Pb2SnTiO6 (P4mm) / r2SCAN / hole eff. mass (directional harmonic avg.): 0.633 mₑ / total energy with respect to the Fm3̄m structure: -18.53 meV atom⁻¹
SrCa₅Te₆ (C2/m, No. 12) / r2SCAN / hole eff. mass (directional harmonic avg.): 0.355 mₑ
SbI₃Cl₈ (P1̄, No. 2) / PBEsol+D3(BJ) (remark: doubtful) / hole eff. mass (directional harmonic avg.): 3.167 mₑ
orthorhombic tridymite (SiO₂) (C222₁, No. 20), +2% uniaxial strain along [100] / PBEsol (remark: doubtful) / hole eff. mass (directional harmonic avg.): 2.211 mₑ
SrMg₂O₃ (Immm, No. 71) / AM05 / hole eff. mass (directional harmonic avg.): 0.865 mₑ
Li₂PbF₆ (R3, No. 146) / HSEsol (remark: doubtful) / hole eff. mass (directional harmonic avg.): 4.517 mₑ
SrPbO2 (P-3m1) / MGGAC / hole eff. mass (directional harmonic avg.): 0.743 mₑ
CaTa₂O₆ (P4/mmm, No. 123) / revTPSS (remark: doubtful) / hole eff. mass (directional harmonic avg.): 1.465 mₑ
BaPb₃S₄ (P4/mmm, No. 123) / AM05 / hole eff. mass (directional harmonic avg.): 0.157 mₑ
RbKCu2C4 (P-4m2), at 2 GPa / LDA (remark: doubtful) / hole eff. mass (directional harmonic avg.): 1.111 mₑ
CdZn₄S₂Se₃ (R3m, No. 160) / mBJ / hole eff. mass (directional harmonic avg.): 0.484 mₑ
SrGeSe2 (Pmc21) / PBEsol (remark: doubtful) / hole eff. mass (directional harmonic avg.): 0.311 mₑ
Rb₄NaInLi₂Te₄ (I4̄2m, No. 121) / PBEsol / hole eff. mass (directional harmonic avg.): 0.620 mₑ / G_Hill: 3.53 GPa / VRH Young's modulus: 9.95 GPa / elastic modulus C11: 30.17 GPa / elastic modulus C12: 9.56 GPa
2H-BaNiO₃, -2% biaxial strain in the (11-20) plane / r2SCAN / hole eff. mass (directional harmonic avg.): 1.925 mₑ / ΔE vs. the undeformed cell: 8.382 meV atom⁻¹ / half-trace of the in-plane stress tensor (compression negative): -4.898 GPa
HfZr₂S₃Se₃ (Cm, No. 8), +1.6% biaxial strain in the (001) plane / r2SCAN+D3(BJ) / hole eff. mass (directional harmonic avg.): 0.735 mₑ / ΔE vs. the undeformed cell: 5.645 meV atom⁻¹ / half-trace of the in-plane stress tensor (compression negative): 2.365 GPa
InGa₇Se₇S (P3m1, No. 156), at 6 GPa / r2SCAN+D3(BJ) / hole eff. mass (directional harmonic avg.): 0.284 mₑ
Pb₃CdS₄ (Imma, No. 74) / vdW-DF-C09 / hole eff. mass (directional harmonic avg.): 0.247 mₑ
YCrO₃ (Pnma, No. 62), +0.8% uniaxial strain along [100] / PBEsol (remark: not the ground state) / hole eff. mass (directional harmonic avg.): 2.191 mₑ / max. atomic spin moment m_s: 2.729 Bohr magnetons / ΔE vs. the undeformed cell: 0.439 meV atom⁻¹ / uniaxial stress (tension positive): 1.800 GPa; vs observed: unstrained YCrO3 (orthorhombic perovskite, Pnma): ordered moment = 3 μB (for Cr, neutron diffraction)
rock-salt CaS (Fm-3m) / AM05 / hole eff. mass (directional harmonic avg.): 0.481 mₑ
K₃Nb₂S₁₁ (C2/c, No. 15) / AM05 (remark: doubtful) / hole eff. mass (directional harmonic avg.): 6.300 mₑ
MgHfPb2O6 (F-43m) / GAM (remark: doubtful) / hole eff. mass (directional harmonic avg.): 1.791 mₑ
ZnCN2 (P63/mmc) / PBEsol (remark: doubtful) / hole eff. mass (directional harmonic avg.): 1.111 mₑ
Mg2Al2Se3Te2 (P-3m1) / MGGAC / hole eff. mass (directional harmonic avg.): 0.883 mₑ
ZnHgS₂ (P3m1, No. 156), at 2 GPa / PBEsol / hole eff. mass (directional harmonic avg.): 0.191 mₑ
BeSe (P6₃/mmc, No. 194), at 8 GPa / PBEsol / hole eff. mass (directional harmonic avg.): 0.393 mₑ
chalcopyrite CuAlSe₂, +3% biaxial strain in the (100) plane / LDA / hole eff. mass (directional harmonic avg.): 0.331 mₑ / ΔE vs. the undeformed cell: 9.377 meV atom⁻¹ / half-trace of the in-plane stress tensor (compression negative): 2.303 GPa
CClSb (I4mm, No. 107), at 1.5 GPa / r2SCAN+D3(BJ) / hole eff. mass (directional harmonic avg.): 0.881 mₑ / elastic modulus C11: 11.41 GPa / elastic modulus C12: 16.61 GPa / elastic modulus C13: 4.68 GPa / elastic modulus C33: 43.99 GPa
wurtzite GaAs, -1.5% biaxial strain in the (11-20) plane / MS2 / hole eff. mass (directional harmonic avg.): 0.151 mₑ; vs observed: unstrained GaAs (F-43m): hole mass = 0.5 m_e (averaged)
NiAs-type MgTe / MN12-L / hole eff. mass (directional harmonic avg.): 0.410 mₑ
thoreaulite (Ta₂SnO₆), -4.5% biaxial strain in the (010) plane / GLLB-SC / hole eff. mass (directional harmonic avg.): 1.152 mₑ
Al₂Se₃S₂ (Cm, No. 8) / PBEsol / hole eff. mass (directional harmonic avg.): 2.735 mₑ / G_Hill: 24.80 GPa / VRH Young's modulus: 56.98 GPa / polycrystalline Poisson's ratio ν (Hill average): 0.149 / polycrystalline P-wave velocity: 3.988 km/s
NaLiHfTeO₆ (R3, No. 146) / PBEsol (remark: doubtful) / hole eff. mass (directional harmonic avg.): 4.322 mₑ